Computed values

- CCHCHCHC* → CHCHC* + CHC* on Ru(0001): RPBE//rev-vdW-DF2 (remark: not checked against measurements) reaction energy (each species adsorbed separately) 0.67 eV